DFT results

GaAlTe2 (P-6m2) / r2SCAN+rVV10 / mean on site force constant (Ga): 132 N/m / mean on site force constant (Al): 132 N/m / mean on site force constant (Te): 111 N/m
InSbS (Cm, #8) / r2SCAN+rVV10 / mean on site force constant (In): 124 N/m / mean on site force constant (Sb): 134 N/m / mean on site force constant (S): 101 N/m
scandium ruthenium silicide ScRuSi (P-62m, #189) / r²SCAN / mean on site force constant (Sc): 169 N/m / mean on site force constant (Ru): 215 N/m / mean on site force constant (Si): 195 N/m
AgGaSiSe4 (I-4, #82) / r2SCAN+rVV10 / mean on site force constant (Ag): 54 N/m / mean on site force constant (Ga): 157 N/m / mean on site force constant (Si): 239 N/m / mean on site force constant (Se): 141 N/m
CaNi4O8 (R-3m) / r2SCAN+U / mean on site force constant (Ca): 115 N/m / mean on site force constant (Ni): 496 N/m / mean on site force constant (O): 248 N/m
rubidium magnesium iodide RbMgI3 (Pnma, #62) / r2SCAN+rVV10 / mean on site force constant (Rb): 25 N/m / mean on site force constant (Mg): 53 N/m / mean on site force constant (I): 46 N/m
bismuth nickel scandium oxide BiNi2ScO6 (R3, #146) / r2SCAN+U / mean on site force constant (Bi): 446 N/m / mean on site force constant (Ni): 194 N/m / mean on site force constant (Sc): 220 N/m / mean on site force constant (O): 186 N/m
K2B2Se7 (C2/c, #15) / r2SCAN+rVV10 / mean on site force constant (K): 27 N/m / mean on site force constant (B): 223 N/m / mean on site force constant (Se): 148 N/m
lithium tin sulfide Li4SnS4 (Pnma, #62) / r²SCAN / mean on site force constant (Li): 38 N/m / mean on site force constant (Sn): 255 N/m / mean on site force constant (S): 112 N/m
ZnRuSbO6 (P4_2nm, #102) / r²SCAN / mean on site force constant (Zn): 146 N/m / mean on site force constant (Ru): 546 N/m / mean on site force constant (Sb): 497 N/m / mean on site force constant (O): 226 N/m
AgI (P63mc) / r2SCAN+rVV10 / mean on site force constant (Ag): 39 N/m / mean on site force constant (I): 60 N/m
manganese vanadium oxide MnVO4 (Imma, #74) / r2SCAN+U / mean on site force constant (Mn): 312 N/m / mean on site force constant (V): 541 N/m / mean on site force constant (O): 241 N/m
manganese aluminum oxide MnAlO3 (P-1, #2) / r2SCAN+U / mean on site force constant (Mn): 327 N/m / mean on site force constant (Al): 300 N/m / mean on site force constant (O): 252 N/m
copper gold sulfide CuAuS (Cmcm, #63) / r²SCAN / mean on site force constant (Cu): 88 N/m / mean on site force constant (Au): 137 N/m / mean on site force constant (S): 199 N/m
weberite-type Y3TaO7 (C222_1, #20) / r²SCAN / mean on site force constant (Y): 215 N/m / mean on site force constant (Ta): 505 N/m / mean on site force constant (O): 199 N/m
CoTa2O6 (P42/mnm) / r2SCAN+U / mean on site force constant (Co): 151 N/m / mean on site force constant (Ta): 446 N/m / mean on site force constant (O): 228 N/m
iridium sulfide IrS2 (Pnma, #62) / r²SCAN / mean on site force constant (Ir): 345 N/m / mean on site force constant (S): 220 N/m
Be5Te3Se2 (I-4m2, #119) / r²SCAN / mean on site force constant (Be): 112 N/m / mean on site force constant (Te): 159 N/m / mean on site force constant (Se): 141 N/m
Tb2Cu(SO4)2(TeO3)2 (P-1) / r²SCAN / mean on site force constant (Tb): 210 N/m / mean on site force constant (Cu): 206 N/m / mean on site force constant (Te): 462 N/m / mean on site force constant (S): 1230 N/m / mean on site force constant (O): 301 N/m
lithium holmium sulfide LiHoS2 (R-3m, #166) / r²SCAN / mean on site force constant (Li): 16 N/m / mean on site force constant (Ho): 152 N/m / mean on site force constant (S): 106 N/m
CsP7 (Pbcm) / r2SCAN+rVV10 / mean on site force constant (Cs): 27 N/m / mean on site force constant (P): 186 N/m
strontium beryllium nitride SrBe2N2 (I4/mcm, #140) / r²SCAN / mean on site force constant (Sr): 120 N/m / mean on site force constant (Be): 281 N/m / mean on site force constant (N): 284 N/m
gallium titanium fluoride GaTiF6 (P-1, #2) / r2SCAN+U / mean on site force constant (Ga): 359 N/m / mean on site force constant (Ti): 355 N/m / mean on site force constant (F): 135 N/m
RhSbSe (P213) / r²SCAN / mean on site force constant (Rh): 223 N/m / mean on site force constant (Sb): 196 N/m / mean on site force constant (Se): 162 N/m
vanadium oxide V2O5 (C2/m, #12) / r2SCAN+rVV10 / mean on site force constant (V): 626 N/m / mean on site force constant (O): 268 N/m
pyrochlore Sm2Zr2O7 / r²SCAN / mean on site force constant (Sm): 172 N/m / mean on site force constant (Zr): 341 N/m / mean on site force constant (O): 184 N/m
chalcopyrite CuInTe2 / r2SCAN+rVV10 / mean on site force constant (Cu): 66 N/m / mean on site force constant (In): 113 N/m / mean on site force constant (Te): 122 N/m
platinum chromium selenide Pt2CrSe6 (C2/m, #12) / r2SCAN+rVV10 / mean on site force constant (Pt): 269 N/m / mean on site force constant (Cr): 139 N/m / mean on site force constant (Se): 135 N/m
barium manganese antimonide BaMn2Sb2 (I4/mmm, #139) / r2SCAN+rVV10 / mean on site force constant (Ba): 41 N/m / mean on site force constant (Mn): 88 N/m / mean on site force constant (Sb): 106 N/m
In2(HPO3)3 (P6_3/m, #176) / r²SCAN / mean on site force constant (In): 286 N/m / mean on site force constant (H): 159 N/m / mean on site force constant (P): 982 N/m / mean on site force constant (O): 351 N/m
CuMn2InSe4 (I-42m) / r2SCAN+rVV10 / mean on site force constant (Cu): 62 N/m / mean on site force constant (Mn): 106 N/m / mean on site force constant (In): 137 N/m / mean on site force constant (Se): 128 N/m
FeRuP4 (P2/m) / r²SCAN / mean on site force constant (Fe): 301 N/m / mean on site force constant (Ru): 360 N/m / mean on site force constant (P): 239 N/m